Computed values

Formula	Case	Theory	Remark	Result
unsupported 8-cation-layer (101) slab cleaved from ferroelectric o-Hf₀.₅Zr₀.₅O₂ (Pca21)	polar axis c, Hf and Zr in alternate planes, at +1.5% biaxial strain, bare	r2SCAN+rVV10	not checked against measurements; includes the effect of the field from its faces' net charge; it may have no barrier to the lower form; only metastable	surface excess energy per unit area, averaged over both sides and referenced to the equally strained crystal 2.099 J/m²; total energy minus that of the strain-free bulk P21/c structure 676.7 meV per cation; excess energy over the most stable geometry identified for the same slab 53 meV per cation
unsupported 5-cation-layer (001) slab cleaved from ferroelectric o-ZrO₂ (Pca21)	polar axis c, bare, faces named by its polarization as cut	r2SCAN on r2SCAN+rVV10 geometries	not checked against measurements; the film left that phase as it relaxed, and what it became depends on the search	slab energy in excess of the bulk crystal divided by the total area of both surfaces 1.804 J/m²; energy above the bulk monoclinic (P21/c) polymorph 651.0 meV per cation; vacuum level (VL) offset of the +P face with respect to the −P face -0.24 eV
isolated HfO₂(011) slab of 3 cation layers cleaved from the bulk polar orthorhombic Pmn21 phase	indexed on a 3.4 × 5.1 × 3.8 Å cell, bare, faces named by its polarization as cut	one-shot HSE06 on r2SCAN+rVV10 orbitals and geometries	not checked against measurements; the film left that phase as it relaxed, and what it became depends on the search	slab energy in excess of the bulk crystal divided by the total area of both surfaces 0.903 J/m²; energy above the bulk monoclinic (P21/c) polymorph 544.3 meV per cation